Calculated properties

[derived from G0W0 with the Bethe-Salpeter equation (from r2SCAN)] VLa2LiO6 (R-3): computed absolute difference between the optical band gap and 2.1 eV = 0.37 eV